DFT results

a free-standing (100) film of 6 cation layers cut from polar orthorhombic (Pca21) Hf0.5Zr0.5O2 (polar axis c, Hf and Zr in alternate planes, with 2 HCl taken up on each face per 26 Å² cell) was studied in r2SCAN+rVV10 (remark: not checked against measurements), where its average M–O_4c bond length on the negative polar face equals 2.20 Å, its mean Bader charge qB of oxygen with 4 cation neighbours at the negatively polarised face equals -1.34 e, its mean bond length ⟨d⟩ between OH and its 2 cation neighbours on the face with negative bound charge equals 2.07 Å and its average Bader charge qB of OH bridging 2 cations on the negatively polarised face equals -0.65 e. Within r2SCAN+rVV10, a freestanding (010)-oriented ZrO2 thin film 6 cation layers thick, cut from the ferroelectric orthorhombic Pca2_1 phase (polar along c, each face carrying 3 H2O per 27 Å² surface cell) (remark: not checked against measurements) is found to have a mean bond distance from surface O to its 4 nearest-neighbor cations of 2.18 Å, an average Bader charge of 4-fold coordinated surface O of -1.35 e, an average bond length of surface OH bonded to 1 metal atom of 2.03 Å, an average q_Bader of surface OH bound to 1 cation of -0.66 e, a ⟨M–OH⟩ bond length for surface OH shared by 2 metal centers of 2.17 Å and a mean Bader charge of surface μ_2-OH of -0.69 e. Within r2SCAN+rVV10, a freestanding (111)-oriented HfO2 thin film 8 cation layers thick, cut from the ferroelectric orthorhombic Pca2_1 phase (c-axis polarization, per 45 Å² cell: 1 extra F⁻ on the positive side, 1 F in place of O on the negative side) (remark: not checked against measurements) is found to have an average M–O_4c bond length on the negative polar face of 2.17 Å and a mean Bader charge qB of oxygen with 4 cation neighbours at the negatively polarised face of -1.33 e. the 6-cation-layer α-Ga2O3(11-20) slab (corundum, R-3c) in vacuum (top and bottom surfaces each with 4 H2O added per 39 Å², Miller indices of the 5.0 × 5.0 × 13.4 Å cell) was studied in r2SCAN+rVV10 (remark: not checked against measurements; some molecules are loosely bound and turn easily; sensitive to the arrangement of H), where its average metal–oxygen bond distance for O bonded to 4 cations on the side with the higher vacuum level equals 1.99 Å, its mean atoms-in-molecules (AIM) charge per O atom bonded to 4 cations at the face whose vacuum level lies higher equals -1.32 e, its average bond distance d_avg on the higher-vacuum-level face for OH coordinated by 1 cation equals 1.88 Å, its average partial charge (Bader) on OH attached to 1 cation on the face where the vacuum level is higher equals -0.67 e, its average bond length of OH bonded to 2 cations on the surface with the higher vacuum level equals 1.94 Å and its ⟨q_Bader⟩ for OH coordinated by 2 cations on the higher-E_vac surface equals -0.66 e.